DFT results

Crystal	Space group	Case	Method	Remark	Result	experiment
CsCl-type BaSe	-	-	HSE06 hybrid DFT	-	cell parameter a 3.967 Å; D_calc 5.755 g/cm3; mean distance to the closest neighbouring atom 3.435 Å	BaSe (cubic, Fm-3m): density 5.02 g/cm³ (298 K)
Ga3AlBSb5	R3m	+3% biaxial strain in the (0001) plane	r2SCAN meta-GGA	-	cell parameter a 4.351 Å; lattice constant c 51.45 Å; D_calc 5.053 g/cm3; mean distance to the closest neighbouring atom 2.578 Å; shortest Ga–neighbor distance in the first coordination shell 2.650 Å; longest Ga bond length in the first coordination shell 2.665 Å	-
NiPt₃MnFe	P4mm	at 6 GPa	DFT (PBEsol)	not the ground state	cell parameter a 2.665 Å; lattice constant c 10.88 Å; D_calc 16.22 g/cm3; mean distance to the closest neighbouring atom 2.609 Å; shortest Fe–neighbor distance in the first coordination shell 2.610 Å; longest Fe bond length in the first coordination shell 2.665 Å	-
AlGa₃P₂SbAs	P1	-	HSE06 hybrid DFT	-	cell parameter a 7.705 Å; cell length b 7.716 Å; lattice constant c 8.022 Å; D_calc 4.479 g/cm3; mean distance to the closest neighbouring atom 2.410 Å; shortest P–neighbor distance in the first coordination shell 2.356 Å	-